HSE06 predicts that n-type conduction in tetragonal DyBi2O4I (P4/mmm, #123) has a thermopower at 900 K for a doping level of 1e+18 cm⁻³ of -461 uV/K, a thermopower at 900 K for a doping level of 1e+19 cm⁻³ of -267 uV/K and a thermopower at 900 K for a doping level of 1e+20 cm⁻³ of -104 uV/K.

r2SCAN gives MgAl2TeSe3 (P1) a Kurtz–Perry effective second-harmonic generation coefficient d_KP of 11.7 pm/V, a largest nonlinear optical coefficient d with fundamental and second harmonic polarised in the same direction of 18.8 pm/V and a Miller δ of 0.143 pm/V.

r2SCAN gives monoclinic CdV2O6 (C2/m, #12) a frequency-pressure slope of the highest phonon mode of -7.7 cm-1/GPa, a mode Grüneisen parameter of the highest-frequency phonon of -0.16 and an elastic bulk modulus of 21 GPa.

r2SCAN predicts that löllingite-type RuAs2 has a centre wavenumber of the strongest Raman band of 150 cm-1, an area percentage of the strongest Raman peak of 35, an absolute Raman scattering efficiency of the strongest line of 2400 ×10⁻⁹ per cm per sr, a spectrally integrated Raman efficiency (all bands) of 6900 ×10⁻⁹ per cm per sr and an average high-frequency dielectric constant ε_∞ of 19.77.

r2SCAN gives orthorhombic Ti3ZnO (Cmcm, #63) a resistivity temperature coefficient α at 300 K of 0.40 % per K, a resistivity ρ at T = 77 K of 4.8 μΩ·cm, an electrical resistivity ρ at 300 K of a 8 nm wire oriented along the most favourable of the three axes of 27 μΩ·cm, a current-weighted electron mean free path at 300 K of 3.2 nm, a Drude momentum relaxation time at 300 K of 9.6 fs and a Wiedemann–Franz estimate of κ_e at T = 300 K of 16 W/mK.

HSE06 + spin-orbit coupling predicts that n-type conduction in monoclinic Ba2Ta6O15(TeO3)2 (C2/m, #12) has a thermopower at 300 K for a doping level of 1e+18 cm⁻³ of -537 uV/K, a thermopower at 300 K for a doping level of 1e+19 cm⁻³ of -343 uV/K, a thermopower at 300 K for a doping level of 1e+20 cm⁻³ of -183 uV/K and a thermopower at 300 K for a doping level of 1e+21 cm⁻³ of -90 uV/K.

r2SCAN predicts that tetragonal CuAs2O4 (P4_2/mbc, #135) (at T = 300 K) has a cubic force at classical thermal amplitudes (% of harmonic) of 16, a 100 × τ_4ph⁻¹/τ_total⁻¹ for heat-carrying modes of 31 and a Wigner coherence term as a percentage of total κ_L of 16.

r2SCAN predicts that orthorhombic SrCaSn2O6 (Pmn2_1, #31) (at T = 300 K) has a wavenumber below which vibrational modes carry 50% of the heat current of 68 cm-1 and a wavenumber below which vibrational modes carry 90% of the heat current of 273 cm-1.

r2SCAN predicts that beta-LiGaO2 (remark: signs depend on the cell's orientation) has an ionic Pockels coefficient r33 of -1.20 pm/V, an ionic Pockels coefficient r23 of 0.45 pm/V, an ionic Pockels coefficient r42 of 0.42 pm/V, an ionic Pockels coefficient r13 of 0.49 pm/V and an ionic Pockels coefficient r51 of 0.34 pm/V.

r2SCAN+rVV10 and r2SCAN gives Ag3BiTe3 (R-3) a hole Fröhlich parameter α_h of 0.757, a binding energy E_pol of a hole polaron of 9.6 meV, a polaron-renormalised hole mass of 0.52 m_e and a mean LO phonon frequency ω_LO of 13 meV.

r2SCAN predicts that orthorhombic MgAu2(SO4)4 (Fdd2, #43) (remark: signs depend on the cell's orientation) has a piezoelectric coefficient d15 of 1.9 pC/N, a piezoelectric coefficient d24 of -3.3 pC/N, a piezoelectric coefficient d31 of -1.0 pC/N, a piezoelectric coefficient d32 of -1.8 pC/N and a piezoelectric coefficient d33 of 2.6 pC/N.

r2SCAN predicts that tetragonal Ta4Fe4Si7 (I4/mmm, #139) has a maximum phonon frequency of 492 cm-1, an average phonon frequency of 260 cm-1, a first-moment Debye temperature of 499 K, a largest phonon DOS gap of 0 cm-1, a zero-point vibrational energy (ZPVE) of 48.3 meV/atom and a gravimetric heat capacity at constant volume (298 K) of 0.283 kJ/(kg K).

r2SCAN and r2SCAN+rVV10 gives orthorhombic K3PS4 (Pnma, #62) a maximum polar LO phonon wavenumber of 577 cm-1.

PBEsol gives orthorhombic Ni5Pt (Cmmm, #65) a bulk resistivity at room temperature of 3 μΩ·cm.

r2SCAN + spin-orbit coupling gives hole-type charge carriers in orthorhombic CaCrO4 (Cmcm, #63) a maximum power factor divided by relaxation time at 300 K of 16 ×10¹⁰ W/(m K² s), a maximum power factor divided by relaxation time at 600 K of 29 ×10¹⁰ W/(m K² s) and a maximum power factor divided by relaxation time at 900 K of 35 ×10¹⁰ W/(m K² s).

r2SCAN+rVV10 and HSE06 gives orthorhombic C2H8Cl2MnN4O2 (Iba2, #45) a 44 component of the elastic stiffness tensor in Voigt notation of 6.5 GPa, a 55 component of the elastic stiffness tensor in Voigt notation of 4.5 GPa and a 66 component of the elastic stiffness tensor in Voigt notation of 18.6 GPa.